Formula, Case, Theory, Remark, ¹⁷O QCC (C_Q) [MHz], ηQ
InGaZnO₄ (amorphous), "O atom (bonded to 3 In and 1 Zn; 2.98 Å from the defect) at an O vacancy holding one H (charge -1; as H on metal; the missing O was bonded to 2 In and 2 Zn; nearest metals In at 2.0 Å, Zn at 2.0 Å, In at 2.5 Å, Zn at 2.8 Å and Ga at 3.6 Å)", DFT-r2SCAN, "such values missed their lab check; a learned potential made the glass; it may ionize in a larger cell; metals trap two of the electrons, and in HSE06 such forms are almost never as stable as charge +1; the sign means little, as η is near 1", 2.55, 0.93